## KLuSiS4 (space group P21)
r2SCAN shifted to the HSE06 gap results
refractive index at 589 nm (nearly perpendicular to the ab plane): 2.15
refractive index at 589 nm (along b): 2.20
refractive index at 589 nm (at 3° from a): 2.26

## triclinic C12H13NO6 (space group P-1)
r2SCAN+rVV10 shifted to the HSE06 gap results
refractive index at 589 nm (at 46° from b): 1.50
refractive index at 589 nm (at 38° from a): 1.83
refractive index at 589 nm (at 43° from c): 1.94

## monoclinic NaBa2Cu3S5 (space group C2/m)
r2SCAN shifted to the HSE06 gap results
refractive index at 589 nm (at 31° from c): 2.46
refractive index at 589 nm (along b): 2.57
refractive index at 589 nm (at 39° from a): 2.59

## tetragonal Li2BaPaF8 (space group I-4)
r2SCAN shifted to the HSE06 gap results
refractive index at 589 nm (across c): 1.49
refractive index at 589 nm (along c): 1.51

## rhombohedral Na3GdI3Br3 (space group R3)
r2SCAN+rVV10 shifted to the HSE06 gap results
refractive index at 589 nm (across c): 1.81
refractive index at 589 nm (along c): 1.82

## rhombohedral NaAc2WO6 (space group R-3)
r2SCAN+U shifted to the HSE06 gap results
refractive index at 589 nm (across c): 2.00
refractive index at 589 nm (along c): 1.94

## monoclinic CsCuCrCl6 (space group C2)
r2SCAN+U+rVV10 shifted to the HSE06 gap results
refractive index at 589 nm (at 37° from c): 1.73
refractive index at 589 nm (at 40° from a): 1.81
refractive index at 589 nm (along b): 1.86

## monoclinic CaFe3O(PO4)3 (space group P2_1/m)
r2SCAN+U shifted to the HSE06 gap results
refractive index at 589 nm (at 22° from c): 1.84
refractive index at 589 nm (along b): 1.89
refractive index at 589 nm (at 32° from a): 1.89

## Y4MgSe7 (space group Cm)
r2SCAN+rVV10 shifted to the HSE06 gap results
refractive index at 589 nm (at 33° from c): 2.83
refractive index at 589 nm (at 18° from a): 2.90
refractive index at 589 nm (along b): 3.00

## monoclinic Cu2MnCl6 (space group P2_1/c)
r2SCAN+U shifted to the HSE06 gap results
refractive index at 589 nm (at 32° from a): 1.52
refractive index at 589 nm (at 56° from c): 2.10
refractive index at 589 nm (along b): 2.31

## monoclinic C10H10Cl2N2O8 (space group P2_1/c)
r2SCAN+rVV10 shifted to the HSE06 gap results
refractive index at 589 nm (at 46° from a): 1.55
refractive index at 589 nm (at 28° from c): 1.85
refractive index at 589 nm (along b): 1.93

## rhombohedral PbInSeI (space group R3m)
r2SCAN+rVV10 shifted to the HSE06 gap results
refractive index at 589 nm (across c): 3.80
refractive index at 589 nm (along c): 4.18

## monoclinic CsKMnBr4 (space group P2_1/m)
r2SCAN+U+rVV10 shifted to the HSE06 gap results
refractive index at 589 nm (along b): 1.74
refractive index at 589 nm (nearly perpendicular to the bc plane): 1.75
refractive index at 589 nm (at 4° from c): 1.76

## trigonal Ca3ZnGe5O14 (space group P321)
r2SCAN shifted to the HSE06 gap results
refractive index at 589 nm (across c): 1.79
refractive index at 589 nm (along c): 1.84

## tetragonal Mg30TiVO32 (space group P4/mmm)
r2SCAN+U shifted to the HSE06 gap results
refractive index at 589 nm (across c): 1.76
refractive index at 589 nm (along c): 1.78

## orthorhombic Y3GaTe6 (space group Cmc2_1)
r2SCAN+rVV10 shifted to the HSE06 gap results
refractive index at 589 nm (along a): 3.62
refractive index at 589 nm (along b): 3.38
refractive index at 589 nm (along c): 3.62

## triclinic C11H14N3O5P (space group P-1)
r2SCAN+rVV10 shifted to the HSE06 gap results
refractive index at 589 nm (at 25° from b): 1.56
refractive index at 589 nm (at 20° from a): 1.69
refractive index at 589 nm (at 7° from c): 1.85

## monoclinic Na2PuSbTe4 (space group P2/m)
r2SCAN+rVV10 shifted to the HSE06 gap results
refractive index at 589 nm (nearly perpendicular to the ab plane): 3.23
refractive index at 589 nm (at 3° from a): 3.77
refractive index at 589 nm (along b): 4.16

## triclinic Rh(SO4)F (space group P-1)
r2SCAN shifted to the HSE06 gap results
refractive index at 589 nm (at 39° from a): 2.02
refractive index at 589 nm (at 52° from a): 2.08
refractive index at 589 nm (at 50° from b): 2.13

## SrAu2S4 (space group I41/a)
r2SCAN shifted to the HSE06 gap results
refractive index at 589 nm (across c): 3.31
refractive index at 589 nm (along c): 4.25

## monoclinic KMo2O2F9 (space group P2/c)
r2SCAN+rVV10 shifted to the HSE06 gap results
refractive index at 589 nm (at 7° from a): 1.69
refractive index at 589 nm (along b): 1.71
refractive index at 589 nm (nearly perpendicular to the ab plane): 1.81

## rhombohedral K3Au3Sb2 (space group R-3m)
r2SCAN shifted to the HSE06 gap+SOC results
refractive index at 589 nm (across c): 4.31
refractive index at 589 nm (along c): 5.02

## orthorhombic Ba2PO3N (space group Pnma)
r2SCAN shifted to the HSE06 gap results
refractive index at 589 nm (along a): 1.92
refractive index at 589 nm (along b): 1.90
refractive index at 589 nm (along c): 1.91

## monoclinic Cr2F5 (space group C2/c)
r2SCAN+U shifted to the HSE06 gap results
refractive index at 589 nm (at 46° from a): 1.60
refractive index at 589 nm (along b): 1.61
refractive index at 589 nm (at 15° from c): 1.66

## monoclinic C10H8Br2Fe (space group P2_1)
r2SCAN+rVV10 shifted to the HSE06 gap results
refractive index at 589 nm (at 41° from a): 1.76
refractive index at 589 nm (along b): 1.89
refractive index at 589 nm (at 33° from c): 1.90

## K2GeF6 (space group P-3m1)
r2SCAN shifted to the HSE06 gap results
refractive index at 589 nm (across c): 1.43
refractive index at 589 nm (along c): 1.42
experiment: refractive index 1.383 (single crystal, at 589 nm, in the basal plane), refractive index 1.381 (single crystal, at 589 nm, along c)

## orthorhombic Cs2AgClF8 (space group Immm)
r2SCAN shifted to the HSE06 gap results
refractive index at 589 nm (along a): 1.45
refractive index at 589 nm (along b): 1.81
refractive index at 589 nm (along c): 1.84

## triclinic C13H10BrClN2PdS (space group P-1)
r2SCAN+rVV10 shifted to the HSE06 gap results
refractive index at 589 nm (at 25° from a): 1.72
refractive index at 589 nm (at 23° from b): 2.33
refractive index at 589 nm (at 40° from c): 3.06

## monoclinic Na2MnHfTe4 (space group P2/m)
r2SCAN+rVV10 shifted to the HSE06 gap results
refractive index at 589 nm (at 5° from c): 3.15
refractive index at 589 nm (along b): 3.46
refractive index at 589 nm (nearly perpendicular to the bc plane): 3.60

## BaBiO(AsO4) (space group P-1)
r2SCAN shifted to the HSE06 gap+SOC results
refractive index at 589 nm (at 32° from c): 1.92
refractive index at 589 nm (nearly perpendicular to the ac plane): 1.96
refractive index at 589 nm (at 45° from a): 2.00

## orthorhombic KBeVSe3 (space group Cmcm)
r2SCAN shifted to the HSE06 gap results
refractive index at 589 nm (along a): 1.84
refractive index at 589 nm (along b): 2.45
refractive index at 589 nm (along c): 2.57

## CeTiO4 (space group P2/c)
r2SCAN shifted to the HSE06 gap results
refractive index at 589 nm (at 28° from c): 2.46
refractive index at 589 nm (along b): 2.48
refractive index at 589 nm (at 36° from a): 2.61